Relaxed structures from a DFT study of these cases:
- N on Si's site with added H near the interface of pseudomorphic Si0.5Ge0.5 on Si(001)
- N on Si's site near the interface of pseudomorphic Si0.5Ge0.5 on Si(001)

They can include metastable forms and reference structures, such as a clean host or a free molecule. Learned potentials proposed many of the starting structures, and made any amorphous part.

A periodic cell (Ge60HSi180, charge -1), relaxed in r2SCAN:
241
Lattice="12.174 0 0 0 12.174 0 0 0 33.1968" pbc="T T T"
Ge 7.915 0.605 0.704
Si 11.596 1.824 0.682
Si 3.047 3.023 0.739
Si 6.678 4.269 0.676
Ge 10.359 5.474 0.674
Ge 1.839 6.674 0.72
Si 5.469 7.968 0.692
Ge 9.123 9.167 0.706
Ge 0.628 10.314 0.71
Si 4.271 11.575 0.731
Ge 0.026 0.025 2.117
Si 3.655 1.209 2.119
Ge 7.254 2.461 2.117
Ge 11.004 3.633 2.107
Si 2.418 4.821 2.117
Ge 6.079 6.113 2.057
Ge 9.791 7.321 2.132
Si 1.231 8.499 2.129
Si 4.897 9.765 2.1
Si 8.485 10.965 2.131
Si 1.864 0.616 3.519
Si 5.448 1.796 3.522
Ge 9.132 3.049 3.525
Si 0.632 4.262 3.526
Ge 4.234 5.48 3.502
Ge 7.904 6.734 3.527
Si 11.639 7.883 3.522
Ge 3.06 9.152 3.511
Si 6.685 10.367 3.514
Ge 10.32 11.561 3.512
Si 6.083 0.002 4.903
Ge 1.227 2.43 4.946
Ge 4.864 3.624 4.945
Si 0.026 6.069 4.892
Si 3.65 7.309 4.903
Si 7.289 8.566 4.897
Ge 10.995 9.705 4.908
Si 2.468 11.006 4.907
Ge 9.726 1.217 4.992
Ge 8.499 4.878 4.966
Si 7.852 0.621 6.328
Ge 10.395 5.482 6.349
Ge 1.847 6.665 6.313
Ge 5.477 7.908 6.289
Ge 9.124 9.094 6.322
Ge 0.646 10.422 6.335
Si 4.268 11.6 6.279
Si 11.577 1.82 6.374
Si 3.039 3.059 6.365
Si 6.688 4.224 6.353
Ge 3.659 1.219 7.744
Si 7.264 2.418 7.717
Si 10.992 3.63 7.725
Si 2.465 4.854 7.747
Ge 1.206 8.527 7.736
Ge 4.854 9.781 7.699
Ge 8.552 10.992 7.721
Si 0.009 0.042 7.782
Ge 6.084 6.056 7.751
Si 9.722 7.284 7.757
Si 5.486 1.868 9.144
Ge 9.13 3.019 9.077
Si 4.248 5.447 9.148
Si 7.923 6.697 9.121
Ge 6.702 10.372 9.146
Si 10.382 11.552 9.138
Si 1.821 0.624 9.158
Ge 0.63 4.243 9.155
Ge 11.529 7.907 9.178
Ge 3.037 9.157 9.175
Ge 9.739 1.186 10.547
Si 4.836 3.644 10.533
Ge 8.516 4.874 10.514
Si 10.918 9.757 10.549
Si 2.405 11.002 10.533
Ge 6.109 0.065 10.571
Si 1.266 2.42 10.568
Si 0.036 6.08 10.558
Ge 3.662 7.267 10.576
Ge 7.315 8.501 10.56
Ge 6.669 4.225 11.95
Ge 10.373 5.494 11.94
Ge 0.588 10.369 11.931
Ge 4.217 11.606 11.947
Si 7.936 0.622 12.002
Ge 11.605 1.809 11.965
Si 3.054 3.052 11.954
Si 1.823 6.641 11.961
Si 5.492 7.887 11.962
Si 9.126 9.187 11.951
Si 3.649 1.261 13.348
Ge 1.219 8.488 13.333
Ge 4.887 9.729 13.334
Si 7.333 2.426 13.371
Ge 10.96 3.657 13.403
Si 2.436 4.852 13.358
Ge 6.059 6.081 13.404
Ge 9.693 7.344 13.356
Si 8.559 10.983 13.35
Si 12.16 12.156 13.38
Ge 1.829 0.618 14.736
Si 10.356 11.56 14.75
Ge 5.482 1.835 14.769
Si 9.101 3.066 14.771
Si 0.638 4.276 14.754
Si 4.215 5.455 14.787
Si 7.909 6.669 14.781
Ge 11.543 7.948 14.794
Ge 3.063 9.079 14.785
Ge 6.734 10.381 14.762
Si 6.082 0.006 16.186
Ge 9.723 1.22 16.151
Ge 1.22 2.467 16.183
Si 4.865 3.674 16.17
Si 8.516 4.868 16.157
Ge 0.011 6.071 16.186
Si 3.655 7.253 16.19
Ge 7.314 8.496 16.185
Si 10.942 9.787 16.179
Ge 2.441 10.952 16.194
Si 6.692 4.274 17.528
Si 7.887 0.604 17.556
Si 11.555 1.833 17.565
Si 3.076 3.057 17.564
Si 10.321 5.46 17.552
Si 1.846 6.698 17.578
Si 5.455 7.895 17.562
Si 9.153 9.143 17.564
Si 0.579 10.353 17.562
Si 4.287 11.57 17.568
Si 12.163 0.006 18.919
Si 3.661 1.222 18.919
Si 7.297 2.447 18.9
Si 10.945 3.651 18.922
Si 2.445 4.868 18.932
Si 6.088 6.082 18.921
Si 9.745 7.302 18.912
Si 1.21 8.527 18.919
Si 4.866 9.732 18.92
Si 8.51 10.959 18.919
Si 1.823 0.608 20.269
Si 5.483 1.837 20.277
Si 9.121 3.042 20.276
Si 0.605 4.261 20.277
Si 4.266 5.477 20.292
Si 7.915 6.7 20.276
Si 11.565 7.905 20.282
Si 3.035 9.138 20.28
Si 6.692 10.34 20.284
Si 10.334 11.572 20.278
Si 6.085 0.006 21.631
Si 9.728 1.219 21.644
Si 1.213 2.43 21.631
Si 4.877 3.653 21.649
Si 8.522 4.868 21.634
Si 0.003 6.085 21.648
Si 3.652 7.31 21.639
Si 7.295 8.516 21.648
Si 10.942 9.74 21.632
Si 2.433 10.965 21.64
Si 7.907 0.603 23.005
Si 11.56 1.83 22.999
Si 3.037 3.039 22.991
Si 6.704 4.27 23.003
Si 10.344 5.479 23.001
Si 1.828 6.7 23.008
Si 5.469 7.91 23.011
Si 9.125 9.125 23.007
Si 0.595 10.354 22.986
Si 4.268 11.567 22.995
Si 12.168 0.004 24.359
Si 3.651 1.218 24.354
Si 7.302 2.434 24.358
Si 10.951 3.655 24.365
Si 2.418 4.852 24.355
Si 6.073 6.085 24.374
Si 9.731 7.297 24.373
Si 1.188 8.534 24.353
Si 4.859 9.737 24.366
Si 8.513 10.952 24.37
Si 1.821 0.629 25.717
Si 5.48 1.814 25.72
Si 9.126 3.039 25.724
Si 0.595 4.28 25.727
Si 4.255 5.408 25.696
Si 7.901 6.689 25.73
Si 11.558 7.91 25.729
Si 2.998 9.187 25.689
Si 6.687 10.332 25.727
Si 10.345 11.563 25.724
H 5.214 7.825 25.902
Si 3.905 7.391 26.885
Si 9.741 1.216 27.086
Si 1.218 2.454 27.078
Si 4.867 3.625 27.086
Si 8.531 4.868 27.085
Si 0.04 6.111 27.105
Si 7.3 8.514 27.091
Si 10.967 9.744 27.089
Si 2.42 10.982 27.078
Si 6.094 12.165 27.075
Si 7.911 0.608 28.443
Si 11.573 1.83 28.442
Si 6.696 4.26 28.442
Si 10.367 5.485 28.435
Si 1.95 6.743 28.353
Si 9.136 9.134 28.436
Si 0.618 10.353 28.447
Si 4.262 11.564 28.435
Si 3.042 3.05 28.452
Si 5.514 7.92 28.497
Si 0.014 0.005 29.805
Si 3.651 1.216 29.799
Si 7.303 2.433 29.807
Si 10.969 3.659 29.802
Si 2.439 4.912 29.77
Si 6.089 6.076 29.825
Si 9.744 7.306 29.799
Si 1.241 8.504 29.769
Si 4.87 9.744 29.814
Si 8.527 10.959 29.804
Si 0.639 4.263 31.146
Si 11.582 7.922 31.135
Si 1.84 0.606 31.177
Si 5.468 1.83 31.169
Si 9.139 3.041 31.158
Si 4.254 5.475 31.172
Si 7.917 6.693 31.166
Si 3.041 9.135 31.159
Si 6.693 10.36 31.162
Si 10.359 11.577 31.155
Si 9.772 1.226 32.524
Si 1.242 2.443 32.531
Si 4.847 3.649 32.542
Si 8.5 4.856 32.514
Si 0.017 6.094 32.483
Si 3.674 7.321 32.521
Si 7.286 8.525 32.514
Si 10.964 9.743 32.495
Si 2.472 10.957 32.535
Si 6.065 12.173 32.523

A periodic cell (Ge60HSi180, net moment 1 μB), relaxed in r2SCAN:
241
Lattice="12.174 0 0 0 12.174 0 0 0 33.1968" pbc="T T T"
Ge 7.905 0.601 0.706
Si 11.586 1.822 0.692
Si 3.042 3.028 0.743
Si 6.672 4.271 0.686
Ge 10.342 5.477 0.682
Ge 1.833 6.675 0.731
Si 5.463 7.969 0.701
Ge 9.114 9.167 0.716
Ge 0.625 10.316 0.714
Si 4.265 11.577 0.738
Ge 0.022 0.025 2.125
Si 3.65 1.213 2.122
Ge 7.247 2.458 2.121
Ge 10.993 3.634 2.112
Si 2.413 4.821 2.124
Ge 6.072 6.114 2.065
Ge 9.783 7.322 2.142
Si 1.226 8.502 2.135
Si 4.89 9.767 2.107
Si 8.477 10.966 2.138
Si 1.861 0.618 3.523
Si 5.442 1.796 3.527
Ge 9.124 3.046 3.531
Si 0.624 4.262 3.53
Ge 4.228 5.479 3.51
Ge 7.897 6.733 3.536
Si 11.633 7.884 3.528
Ge 3.055 9.153 3.518
Si 6.679 10.366 3.52
Ge 10.315 11.559 3.518
Si 6.078 0.002 4.908
Ge 1.221 2.431 4.949
Si 0.021 6.069 4.896
Si 3.645 7.309 4.909
Si 7.284 8.566 4.904
Ge 10.99 9.704 4.914
Si 2.464 11.007 4.912
Ge 9.722 1.215 4.997
Ge 4.86 3.623 4.95
Ge 8.494 4.876 4.971
Si 7.848 0.619 6.333
Ge 1.842 6.663 6.317
Ge 5.472 7.906 6.295
Ge 9.119 9.092 6.327
Ge 0.643 10.421 6.338
Si 4.264 11.599 6.283
Si 11.573 1.818 6.378
Si 3.034 3.058 6.369
Si 6.684 4.222 6.358
Ge 10.391 5.48 6.352
Ge 3.656 1.218 7.747
Si 7.262 2.417 7.72
Si 10.989 3.628 7.728
Si 2.462 4.852 7.75
Ge 1.202 8.526 7.739
Ge 4.851 9.78 7.703
Ge 8.548 10.99 7.725
Si 0.006 0.04 7.786
Ge 6.081 6.054 7.755
Si 9.719 7.281 7.76
Si 5.483 1.865 9.146
Ge 9.128 3.017 9.079
Si 7.921 6.694 9.124
Ge 6.699 10.368 9.15
Si 10.38 11.549 9.14
Si 1.819 0.621 9.16
Ge 0.628 4.24 9.157
Si 4.245 5.444 9.151
Ge 11.526 7.904 9.18
Ge 3.034 9.153 9.179
Ge 9.737 1.183 10.549
Si 4.835 3.641 10.535
Ge 8.515 4.871 10.516
Si 2.404 10.999 10.534
Ge 6.107 0.062 10.573
Si 1.265 2.417 10.57
Si 0.035 6.078 10.56
Ge 3.661 7.264 10.578
Ge 7.313 8.497 10.562
Si 10.916 9.753 10.551
Ge 10.373 5.491 11.941
Ge 0.586 10.364 11.931
Ge 4.216 11.602 11.948
Si 7.935 0.618 12.003
Ge 11.604 1.805 11.965
Si 3.053 3.047 11.955
Ge 6.669 4.22 11.951
Si 1.823 6.637 11.962
Si 5.492 7.882 11.964
Si 9.125 9.181 11.954
Si 3.649 1.257 13.348
Ge 1.219 8.484 13.332
Ge 4.887 9.725 13.334
Si 7.335 2.421 13.372
Ge 10.961 3.653 13.402
Si 2.437 4.846 13.358
Ge 6.06 6.076 13.405
Ge 9.694 7.339 13.358
Si 8.559 10.979 13.351
Si 12.159 12.152 13.38
Ge 1.829 0.612 14.735
Si 10.356 11.556 14.749
Ge 5.483 1.828 14.768
Si 9.104 3.06 14.771
Si 0.64 4.269 14.752
Si 4.217 5.448 14.787
Si 7.909 6.661 14.783
Ge 11.544 7.945 14.794
Ge 3.064 9.074 14.784
Ge 6.734 10.376 14.761
Si 6.085 0.001 16.186
Ge 9.729 1.216 16.152
Ge 1.221 2.46 16.183
Si 4.866 3.666 16.17
Si 8.517 4.86 16.159
Ge 0.015 6.066 16.181
Si 3.656 7.247 16.188
Ge 7.317 8.491 16.183
Si 10.944 9.783 16.178
Ge 2.443 10.947 16.191
Si 6.693 4.262 17.531
Si 10.327 5.452 17.547
Si 7.891 0.6 17.554
Si 11.559 1.826 17.569
Si 3.078 3.046 17.562
Si 1.849 6.691 17.575
Si 5.458 7.887 17.558
Si 9.156 9.138 17.561
Si 0.582 10.351 17.56
Si 4.289 11.564 17.566
Si -0.001 0.001 18.926
Si 3.665 1.213 18.922
Si 7.297 2.434 18.908
Si 10.947 3.646 18.923
Si 2.445 4.858 18.926
Si 6.09 6.074 18.916
Si 9.753 7.295 18.903
Si 1.211 8.523 18.911
Si 4.87 9.725 18.914
Si 8.519 10.957 18.913
Si 1.835 0.604 20.282
Si 5.481 1.819 20.288
Si 9.122 3.04 20.276
Si 0.609 4.254 20.276
Si 4.268 5.462 20.282
Si 7.924 6.688 20.263
Si 11.569 7.901 20.277
Si 3.036 9.133 20.27
Si 6.698 10.338 20.271
Si 10.341 11.568 20.278
Si 9.736 1.218 21.639
Si 1.218 2.429 21.641
Si 8.522 4.867 21.636
Si 0.004 6.08 21.642
Si 3.641 7.298 21.617
Si 7.32 8.517 21.619
Si 10.951 9.735 21.63
Si 6.09 12.156 21.646
Si 4.875 3.642 21.65
Si 2.441 10.947 21.65
Si 5.489 7.882 22.942
Si 7.917 0.605 22.999
Si 11.563 1.826 23
Si 3.045 3.034 23.002
Si 6.703 4.25 23.005
Si 10.348 5.475 22.998
Si 1.828 6.691 23
Si 9.133 9.125 23
Si 0.599 10.349 22.993
Si 4.268 11.546 23.015
Si 6.085 6.084 24.345
Si 0.002 0.002 24.361
Si 3.658 1.206 24.367
Si 7.31 2.428 24.363
Si 10.956 3.653 24.363
Si 2.435 4.864 24.363
Si 9.735 7.298 24.363
Si 1.191 8.521 24.352
Si 4.91 9.621 24.448
Si 8.542 10.964 24.356
H 5.314 8.356 25.404
Si 1.823 0.623 25.722
Si 5.478 1.841 25.723
Si 9.131 3.047 25.725
Si 0.604 4.271 25.724
Si 4.256 5.495 25.716
Si 7.902 6.707 25.718
Si 11.553 7.914 25.728
Si 2.978 9.14 25.742
Si 6.74 10.39 25.745
Si 10.355 11.571 25.729
Si 6.087 0.026 27.092
Si 9.74 1.224 27.09
Si 1.216 2.449 27.084
Si 4.867 3.668 27.08
Si 8.514 4.877 27.081
Si 12.168 6.093 27.091
Si 3.626 7.315 27.084
Si 7.313 8.539 27.088
Si 10.954 9.744 27.092
Si 2.42 10.98 27.09
Si 11.569 1.832 28.448
Si 3.044 3.054 28.443
Si 6.693 4.264 28.447
Si 10.341 5.481 28.446
Si 5.469 7.921 28.428
Si 4.259 11.571 28.442
Si 7.914 0.619 28.454
Si 1.818 6.696 28.458
Si 9.132 9.133 28.459
Si 0.605 10.358 28.451
Si 0.007 0.01 29.813
Si 3.65 1.224 29.802
Si 7.298 2.439 29.817
Si 10.957 3.656 29.809
Si 2.435 4.874 29.813
Si 6.076 6.094 29.797
Si 9.734 7.304 29.814
Si 1.216 8.533 29.809
Si 4.866 9.739 29.795
Si 8.519 10.966 29.813
Si 1.836 0.611 31.179
Si 5.464 1.833 31.175
Si 9.13 3.045 31.169
Si 0.615 4.256 31.17
Si 4.26 5.486 31.176
Si 7.895 6.702 31.165
Si 11.562 7.922 31.162
Si 3.048 9.138 31.166
Si 6.683 10.354 31.16
Si 10.352 11.58 31.164
Si 9.763 1.228 32.532
Si 1.233 2.437 32.544
Si 4.846 3.654 32.546
Si 8.483 4.862 32.515
Si 0.007 6.094 32.501
Si 3.667 7.323 32.531
Si 7.277 8.528 32.522
Si 10.953 9.751 32.511
Si 2.471 10.963 32.538
Si 6.055 12.17 32.524

A periodic cell (Ge60HSi180, net moment 1 μB), relaxed in r2SCAN:
241
Lattice="12.174 0 0 0 12.174 0 0 0 33.1968" pbc="T T T"
Ge 7.894 0.61 0.722
Si 11.582 1.831 0.697
Si 6.674 4.287 0.701
Ge 10.341 5.482 0.683
Ge 1.83 6.681 0.733
Si 5.462 7.976 0.707
Ge 9.112 9.171 0.719
Ge 0.621 10.321 0.719
Si 4.263 11.584 0.745
Si 3.041 3.037 0.752
Ge 0.02 0.031 2.127
Si 3.649 1.219 2.128
Ge 7.24 2.468 2.132
Ge 10.991 3.64 2.118
Si 2.41 4.829 2.13
Ge 6.074 6.127 2.078
Ge 9.781 7.326 2.145
Si 1.224 8.507 2.139
Si 4.889 9.773 2.113
Si 8.477 10.97 2.143
Si 1.859 0.622 3.527
Si 5.438 1.803 3.536
Ge 9.122 3.051 3.536
Si 0.622 4.268 3.535
Ge 4.227 5.486 3.515
Ge 7.899 6.741 3.546
Si 11.632 7.888 3.531
Ge 3.054 9.157 3.522
Si 6.679 10.37 3.525
Ge 10.315 11.564 3.522
Si 6.078 0.006 4.911
Si 0.02 6.073 4.9
Si 3.645 7.314 4.913
Si 7.285 8.573 4.911
Ge 10.99 9.708 4.916
Si 2.463 11.011 4.915
Ge 9.722 1.219 5
Ge 1.22 2.435 4.952
Ge 4.857 3.629 4.956
Ge 8.494 4.88 4.976
Si 7.848 0.621 6.335
Ge 1.842 6.666 6.32
Ge 5.472 7.909 6.298
Ge 9.121 9.097 6.332
Ge 0.644 10.423 6.34
Si 4.264 11.601 6.285
Si 11.574 1.821 6.38
Si 3.033 3.061 6.372
Si 6.683 4.225 6.361
Ge 10.392 5.482 6.356
Ge 3.656 1.22 7.747
Si 7.262 2.419 7.721
Si 10.99 3.63 7.73
Ge 1.203 8.528 7.741
Ge 4.852 9.782 7.705
Ge 8.55 10.993 7.728
Si 0.007 0.042 7.787
Si 2.461 4.855 7.753
Ge 6.081 6.056 7.757
Si 9.719 7.284 7.762
Si 5.485 1.865 9.146
Ge 9.129 3.017 9.08
Si 7.922 6.694 9.124
Si 10.382 11.55 9.141
Si 1.821 0.621 9.16
Ge 0.628 4.24 9.159
Si 4.246 5.445 9.152
Ge 11.528 7.904 9.181
Ge 3.036 9.154 9.179
Ge 6.7 10.369 9.15
Ge 9.74 1.183 10.549
Si 4.837 3.641 10.534
Ge 8.517 4.871 10.515
Si 2.405 10.999 10.534
Ge 6.109 0.062 10.572
Si 1.267 2.417 10.569
Si 0.037 6.077 10.56
Ge 3.663 7.264 10.578
Ge 7.315 8.497 10.561
Si 10.918 9.753 10.551
Ge 6.671 4.218 11.949
Ge 10.375 5.488 11.94
Ge 0.59 10.362 11.93
Ge 4.219 11.6 11.946
Si 7.938 0.615 12.001
Ge 11.607 1.803 11.964
Si 3.057 3.045 11.953
Si 1.826 6.635 11.961
Si 5.494 7.881 11.962
Si 9.127 9.179 11.951
Si 3.652 1.254 13.346
Ge 1.222 8.481 13.331
Ge 4.89 9.723 13.332
Si 8.562 10.975 13.347
Si 7.337 2.419 13.368
Ge 10.964 3.65 13.4
Si 2.441 4.844 13.355
Ge 6.064 6.074 13.402
Ge 9.697 7.337 13.355
Si 12.162 12.149 13.378
Ge 1.833 0.607 14.732
Si 0.645 4.264 14.747
Si 10.36 11.548 14.744
Ge 5.488 1.824 14.765
Si 9.107 3.055 14.766
Si 4.221 5.445 14.783
Si 7.914 6.658 14.778
Ge 11.548 7.939 14.791
Ge 3.068 9.07 14.782
Ge 6.737 10.372 14.758
Ge 9.728 1.207 16.143
Ge 1.225 2.455 16.178
Si 4.872 3.661 16.164
Si 8.523 4.856 16.152
Ge 0.021 6.058 16.175
Si 3.661 7.242 16.184
Ge 7.321 8.487 16.178
Si 10.949 9.777 16.174
Ge 2.448 10.942 16.189
Si 6.089 12.17 16.183
Si 6.7 4.257 17.522
Si 10.335 5.443 17.538
Si 7.896 0.591 17.552
Si 11.558 1.814 17.555
Si 3.084 3.043 17.556
Si 1.853 6.684 17.569
Si 5.464 7.882 17.554
Si 9.161 9.131 17.556
Si 0.587 10.342 17.557
Si 4.294 11.559 17.563
Si 3.668 1.21 18.915
Si 7.303 2.43 18.899
Si 10.945 3.628 18.908
Si 2.451 4.852 18.92
Si 6.098 6.067 18.908
Si 9.764 7.286 18.891
Si 1.219 8.513 18.909
Si 4.877 9.719 18.91
Si 8.523 10.947 18.914
Si -0.001 12.168 18.916
Si 7.939 6.676 20.248
Si 1.833 0.599 20.267
Si 5.488 1.82 20.277
Si 9.126 3.026 20.274
Si 0.608 4.229 20.253
Si 4.276 5.46 20.276
Si 11.575 7.891 20.27
Si 3.047 9.121 20.267
Si 6.703 10.327 20.273
Si 10.349 11.557 20.277
Si 9.738 1.204 21.64
Si 1.219 2.418 21.632
Si 4.877 3.64 21.645
Si 8.528 4.858 21.629
Si 12.172 6.047 21.609
Si 3.661 7.291 21.622
Si 7.339 8.495 21.608
Si 10.963 9.725 21.63
Si 2.441 10.946 21.628
Si 6.093 12.16 21.631
Si 7.914 0.594 23
Si 11.567 1.818 22.998
Si 3.043 3.026 22.996
Si 6.708 4.248 22.997
Si 10.353 5.466 22.992
Si 1.825 6.648 22.956
Si 5.516 7.877 22.954
Si 9.142 9.118 22.996
Si 0.616 10.345 22.991
Si 4.261 11.556 22.99
Si 1.183 8.462 24.291
Si 4.939 9.709 24.287
Si 3.66 1.204 24.36
Si 7.312 2.422 24.359
Si 10.958 3.647 24.361
Si 2.437 4.853 24.356
Si 6.098 6.071 24.356
Si 9.749 7.295 24.358
Si 8.523 10.944 24.36
Si 12.169 12.164 24.362
Si 3.162 8.788 25.457
Si 1.797 0.694 25.709
Si 5.488 1.806 25.717
Si 9.133 3.04 25.724
Si 0.598 4.294 25.72
Si 4.28 5.423 25.712
Si 7.922 6.685 25.719
Si 11.566 7.924 25.727
Si 6.7 10.33 25.725
Si 10.34 11.572 25.726
H 2.741 10.044 26.396
Si 9.735 1.223 27.093
Si 1.202 2.489 27.093
Si 4.883 3.618 27.087
Si 8.523 4.863 27.086
Si 12.165 6.108 27.089
Si 3.679 7.218 27.087
Si 7.311 8.51 27.082
Si 10.951 9.753 27.083
Si 6.088 12.161 27.076
Si 2.32 11.295 27.333
Si 7.902 0.612 28.448
Si 6.697 4.257 28.45
Si 1.82 6.711 28.445
Si 5.479 7.914 28.436
Si 9.126 9.139 28.45
Si 11.561 1.841 28.453
Si 3.045 3.059 28.45
Si 10.343 5.486 28.45
Si 0.546 10.381 28.51
Si 4.293 11.623 28.507
Si 3.657 1.262 29.847
Si 7.297 2.434 29.82
Si 10.954 3.663 29.816
Si 2.44 4.888 29.809
Si 6.079 6.088 29.805
Si 9.729 7.311 29.809
Si 1.222 8.54 29.811
Si 4.859 9.735 29.798
Si 8.512 10.968 29.814
Si 12.15 0.037 29.852
Si 1.831 0.621 31.194
Si 5.473 1.86 31.207
Si 9.126 3.048 31.174
Si 0.619 4.265 31.168
Si 4.26 5.494 31.183
Si 7.896 6.707 31.169
Si 11.559 7.928 31.158
Si 3.045 9.146 31.176
Si 6.677 10.358 31.163
Si 10.325 11.594 31.19
Si 6.052 0.002 32.531
Si 8.482 4.867 32.519
Si 0.004 6.101 32.5
Si 3.666 7.33 32.537
Si 7.274 8.533 32.525
Si 10.95 9.756 32.513
Si 2.467 10.971 32.548
Si 9.746 1.24 32.552
Si 1.232 2.45 32.553
Si 4.848 3.675 32.569
